Computed values

BN (F-43m), Gd on B's site; HSE06 (remark: not converged with the cell's size); zero-phonon line for electron capture in charge state +1: 5.45 eV; relaxation energy E_rel (electron capture, initial charge +1): 0.65 eV; mean energy of the phonons coupled to electron capture by a center of charge +1: 102 meV; classical barrier for electron capture by multiphonon emission at a center of charge +1: 8.82 eV; emission peak energy for radiative electron capture in charge state +1: 4.80 eV; emission linewidth at 300 K for electron capture by the +1 charge state: 0.62 eV
Mg3CdTe4 (P-43m), Hf on Cd's site, an ordered alloy; DD-RSH-CAM; zero-phonon line for electron capture in charge state +2: 1.74 eV; relaxation energy E_rel (electron capture, initial charge +2): 0.25 eV; mean energy of the phonons coupled to electron capture by a center of charge +2: 27 meV; Huang–Rhys factor (lower bound) for electron capture in the +2 charge state: 9.4; classical barrier for electron capture by multiphonon emission at a center of charge +2: 2.23 eV; emission peak energy for radiative electron capture in charge state +2: 1.49 eV
CdTe, point defect Pb(Cd); r²SCAN+rVV10 with HSE06 band edges; zero-phonon line for electron capture in charge state +1: 1.04 eV; relaxation energy E_rel (electron capture, initial charge +1): 0.20 eV; mean energy of the phonons coupled to electron capture by a center of charge +1: 14 meV; Huang–Rhys factor (lower bound) for electron capture in the +1 charge state: 14.5; classical barrier for electron capture by multiphonon emission at a center of charge +1: 0.85 eV; emission linewidth at 300 K for electron capture by the +1 charge state: 0.25 eV
bixbyite La₂O₃, point defect Cuᵢ; r²SCAN with HSE06 band edges (remark: a lower state may be missing; the carriers may be the host's own); zero-phonon line for electron capture in charge state +2: 3.81 eV; relaxation energy E_rel (electron capture, initial charge +2): 0.98 eV; mean energy of the phonons coupled to electron capture by a center of charge +2: 54 meV; Huang–Rhys factor (lower bound) for electron capture in the +2 charge state: 18.1; classical barrier for electron capture by multiphonon emission at a center of charge +2: 2.05 eV; emission linewidth at 300 K for electron capture by the +2 charge state: 0.61 eV
InAl₃As₄ (No. 215), point defect Rh(In), alloy with ordered site occupancies; r²SCAN with HSE06 band edges; zero-phonon line for electron capture in charge state 0: 1.11 eV; relaxation energy E_rel (electron capture, initial charge 0): 0.22 eV; mean energy of the phonons coupled to electron capture by a center of charge 0: 29 meV; Huang–Rhys factor (lower bound) for electron capture in the 0 charge state: 7.6; classical barrier for electron capture by multiphonon emission at a center of charge 0: 0.91 eV; emission linewidth at 300 K for electron capture by the 0 charge state: 0.26 eV
rock-salt PbSe, point defect Wᵢ; DD-RSH-CAM (remark: a lower state may be missing; this method missed its lab check on levels); zero-phonon transition energy for hole capture by the q = +3 defect: 0.36 eV; dFC (hole capture, initial charge state +3): 0.17 eV; mean energy of the phonons coupled to hole capture by a centre of charge +3: 15 meV; lower bound on the Huang–Rhys factor S for hole capture in charge state +3: 11.5; crossing-point barrier for nonradiative multiphonon hole capture by the center in charge state +3: 0.05 eV
PbZrO₃ (No. 55), point defect Asᵢ; r²SCAN with HSE06 band edges (remark: a lower state may be missing; an unsure finite-size correction); zero-phonon line for electron capture in charge state +5: 2.00 eV; relaxation energy E_rel (electron capture, initial charge +5): 0.84 eV; mean energy of the phonons coupled to electron capture by a center of charge +5: 59 meV; Huang–Rhys factor (lower bound) for electron capture in the +5 charge state: 14.2; classical barrier for electron capture by multiphonon emission at a center of charge +5: 0.40 eV; emission linewidth at 300 K for electron capture by the +5 charge state: 0.58 eV
InAlP₂ (No. 115), point defect Si(P); r²SCAN with HSE06 band edges (remark: this method missed its lab check on levels); zero-phonon line for electron capture in charge state 0: 1.56 eV; relaxation energy E_rel (electron capture, initial charge 0): 0.24 eV; mean energy of the phonons coupled to electron capture by a center of charge 0: 33 meV; Huang–Rhys factor (lower bound) for electron capture in the 0 charge state: 7.2; classical barrier for electron capture by multiphonon emission at a center of charge 0: 1.83 eV; emission linewidth at 300 K for electron capture by the 0 charge state: 0.28 eV
Ga3AlP4 (P-43m), W on Al's site, an ordered alloy; DD-RSH-CAM; zero-phonon transition energy for hole capture by the q = 0 defect: 1.29 eV; dFC (hole capture, initial charge state 0): 0.09 eV; Eem (radiative h⁺ capture, initial charge 0): 1.20 eV; luminescence band width at 300 K for capture of a hole by the defect with charge 0: 0.16 eV
GaAl₃P₄ (No. 215), point defect I(P), alloy with ordered site occupancies; r²SCAN with HSE06 band edges; zero-phonon transition energy for hole capture by the q = 0 defect: 1.69 eV; dFC (hole capture, initial charge state 0): 0.24 eV; mean energy of the phonons coupled to hole capture by a centre of charge 0: 34 meV; crossing-point barrier for nonradiative multiphonon hole capture by the center in charge state 0: 2.15 eV; luminescence band width at 300 K for capture of a hole by the defect with charge 0: 0.28 eV
MgZn₃Se₄ (No. 215), point defect Au(Zn), alloy with ordered site occupancies; HSE06 (remark: a lower state may be missing); zero-phonon line for electron capture in charge state 0: 1.75 eV; relaxation energy E_rel (electron capture, initial charge 0): 0.27 eV; mean energy of the phonons coupled to electron capture by a center of charge 0: 24 meV; Huang–Rhys factor (lower bound) for electron capture in the 0 charge state: 11.3; classical barrier for electron capture by multiphonon emission at a center of charge 0: 2.05 eV; emission peak energy for radiative electron capture in charge state 0: 1.48 eV
ZrSiO₄ (No. 141), point defect Ptᵢ; r²SCAN with HSE06 band edges (remark: a lower state may be missing; a charge may not be stable); zero-phonon line for electron capture in charge state +1: 3.53 eV; relaxation energy E_rel (electron capture, initial charge +1): 1.54 eV; mean energy of the phonons coupled to electron capture by a center of charge +1: 60 meV; Huang–Rhys factor (lower bound) for electron capture in the +1 charge state: 25.6; classical barrier for electron capture by multiphonon emission at a center of charge +1: 0.64 eV; emission linewidth at 300 K for electron capture by the +1 charge state: 0.79 eV
MgZnSe2 (P-4m2), Ag on Mg's site, an ordered alloy; HSE06 (remark: a lower state may be missing); zero-phonon line for electron capture in charge state 0: 2.19 eV; relaxation energy E_rel (electron capture, initial charge 0): 0.26 eV; mean energy of the phonons coupled to electron capture by a center of charge 0: 27 meV; Huang–Rhys factor (lower bound) for electron capture in the 0 charge state: 9.6; classical barrier for electron capture by multiphonon emission at a center of charge 0: 3.51 eV; emission peak energy for radiative electron capture in charge state 0: 1.93 eV
InAl3P4 (P-43m), Zr on Al's site, an ordered alloy; HSE06 (remark: this method missed its lab check on levels); zero-phonon transition energy for hole capture by the q = 0 defect: 1.63 eV; dFC (hole capture, initial charge state 0): 0.15 eV; mean energy of the phonons coupled to hole capture by a centre of charge 0: 43 meV; lower bound on the Huang–Rhys factor S for hole capture in charge state 0: 3.4; crossing-point barrier for nonradiative multiphonon hole capture by the center in charge state 0: 3.76 eV; Eem (radiative h⁺ capture, initial charge 0): 1.48 eV
Al₈SbAs₇ (No. 216), point defect Crᵢ, alloy with ordered site occupancies; DD-RSH-CAM (remark: a lower state may be missing; a charge may not be stable; this method missed its lab check on levels); zero-phonon line for electron capture in charge state +2: 1.51 eV; relaxation energy E_rel (electron capture, initial charge +2): 0.25 eV; emission peak energy for radiative electron capture in charge state +2: 1.27 eV; emission linewidth at 300 K for electron capture by the +2 charge state: 0.28 eV
ceria (CeO₂) (No. 225), point defect Coᵢ; DD-RSH-CAM (remark: a lower state may be missing; this method missed its lab check on levels); zero-phonon transition energy for hole capture by the q = +1 defect: 4.31 eV; dFC (hole capture, initial charge state +1): 0.83 eV; mean energy of the phonons coupled to hole capture by a centre of charge +1: 60 meV; lower bound on the Huang–Rhys factor S for hole capture in charge state +1: 13.9; crossing-point barrier for nonradiative multiphonon hole capture by the center in charge state +1: 3.67 eV; Eem (radiative h⁺ capture, initial charge +1): 3.48 eV
YAG (Y₃Al₅O₁₂) (No. 230), point defect Clᵢ; HSE06 (remark: a lower state may be missing; the guest may have taken a host atom's site; this method missed its lab check on levels); zero-phonon transition energy for hole capture by the q = -1 defect: 3.22 eV; dFC (hole capture, initial charge state -1): 2.16 eV; Eem (radiative h⁺ capture, initial charge -1): 1.06 eV; luminescence band width at 300 K for capture of a hole by the defect with charge -1: 0.88 eV
Ge4Se3S (P-1), Sn on S's site, an ordered alloy; HSE06 (remark: a lower state may be missing; a charge may not be stable); zero-phonon transition energy for hole capture by the q = -1 defect: 0.80 eV; dFC (hole capture, initial charge state -1): 0.20 eV; mean energy of the phonons coupled to hole capture by a centre of charge -1: 17 meV; lower bound on the Huang–Rhys factor S for hole capture in charge state -1: 12.1; crossing-point barrier for nonradiative multiphonon hole capture by the center in charge state -1: 0.43 eV; Eem (radiative h⁺ capture, initial charge -1): 0.59 eV
Pb₂ZrTiO₆ (No. 160), vanadium substitutional on titanium; DD-RSH-CAM (remark: this method missed its lab check on levels); zero-phonon line for electron capture in charge state 0: 2.45 eV; relaxation energy E_rel (electron capture, initial charge 0): 1.51 eV; mean energy of the phonons coupled to electron capture by a center of charge 0: 85 meV; classical barrier for electron capture by multiphonon emission at a center of charge 0: 0.15 eV; emission peak energy for radiative electron capture in charge state 0: 0.94 eV; emission linewidth at 300 K for electron capture by the 0 charge state: 0.88 eV
YAl3N4 (Cm), Li on Y's site, an ordered alloy; r²SCAN with HSE06 band edges (remark: not converged with the cell's size); zero-phonon transition energy for hole capture by the q = -1 defect: 1.86 eV; dFC (hole capture, initial charge state -1): 1.09 eV; crossing-point barrier for nonradiative multiphonon hole capture by the center in charge state -1: 0.14 eV
GaAlSb₂ (No. 115), point defect Ir(Ga), alloy with ordered site occupancies; DD-RSH-CAM (remark: a lower state may be missing); zero-phonon transition energy for hole capture by the q = -1 defect: 0.71 eV; dFC (hole capture, initial charge state -1): 0.18 eV; mean energy of the phonons coupled to hole capture by a centre of charge -1: 18 meV; crossing-point barrier for nonradiative multiphonon hole capture by the center in charge state -1: 0.39 eV; Eem (radiative h⁺ capture, initial charge -1): 0.53 eV; luminescence band width at 300 K for capture of a hole by the defect with charge -1: 0.23 eV
stibnite Sb₂S₃ (No. 62), point defect Cr(Sb), at the 4c position, 5 × S at ⟨d⟩ = 2.70 Å; r²SCAN+rVV10 with HSE06 band edges (remark: this method missed its lab check on levels); zero-phonon transition energy for hole capture by the q = -1 defect: 1.38 eV; dFC (hole capture, initial charge state -1): 0.51 eV; mean energy of the phonons coupled to hole capture by a centre of charge -1: 28 meV; lower bound on the Huang–Rhys factor S for hole capture in charge state -1: 18.2; crossing-point barrier for nonradiative multiphonon hole capture by the center in charge state -1: 0.37 eV; luminescence band width at 300 K for capture of a hole by the defect with charge -1: 0.40 eV
MgZn₇Se₈ (No. 216), point defect Pt(Mg), alloy with ordered site occupancies; HSE06; zero-phonon transition energy for hole capture by the q = -1 defect: 1.73 eV; dFC (hole capture, initial charge state -1): 0.23 eV; mean energy of the phonons coupled to hole capture by a centre of charge -1: 22 meV; lower bound on the Huang–Rhys factor S for hole capture in charge state -1: 10.7; crossing-point barrier for nonradiative multiphonon hole capture by the center in charge state -1: 2.39 eV; Eem (radiative h⁺ capture, initial charge -1): 1.49 eV
rhombohedral LaAlO₃ (No. 167), point defect Auᵢ; r²SCAN with HSE06 band edges (remark: a lower state may be missing; a charge may not be stable); zero-phonon line for electron capture in charge state +2: 3.13 eV; relaxation energy E_rel (electron capture, initial charge +2): 1.40 eV; mean energy of the phonons coupled to electron capture by a center of charge +2: 69 meV; Huang–Rhys factor (lower bound) for electron capture in the +2 charge state: 20.4; classical barrier for electron capture by multiphonon emission at a center of charge +2: 0.53 eV; emission linewidth at 300 K for electron capture by the +2 charge state: 0.78 eV